Computed values

## ordered Ta0.25Nb0.75C (Imm2, orthorhombic)
MACE-MPA-0 (machine-learned potential) results
remark: without LO-TO splitting
highest zone-center phonon: 524 cm-1

## In3AlSb3As (R3m)
PET-MAD-S 1.6 (machine-learned potential) results
remark: without LO-TO splitting
highest zone-center phonon: 304 cm-1

## WMoCuAl5 (P4/mmm)
SevenNet-0 (machine-learned potential) results
remark: without LO-TO splitting
highest zone-center phonon: 260 cm-1

## B2 CoAl, keeping the CoFe lattice
MACE-MPA-0 (machine-learned potential) results
remark: without LO-TO splitting
highest zone-center phonon: 283 cm-1

## tetragonal LaOCl, biaxially strained by +4.5% in the (100) plane
PBE results
remark: without LO-TO splitting
highest zone-center phonon: 445 cm-1

## Se1 Te1 W1, 2D sheet, isotropic in-plane strain of -1%
Stillinger-Weber (force field) results
remark: without LO-TO splitting
highest zone-center phonon: 342 cm-1

## L10 PdZn (P4/mmm), -1% uniaxial strain along [100]
MACE-MPA-0 (machine-learned potential) results
remark: without LO-TO splitting
highest zone-center phonon: 177 cm-1

## Al2AsSb (R3m)
PET-MAD-S 1.6 (machine-learned potential) results
remark: without LO-TO splitting
highest zone-center phonon: 353 cm-1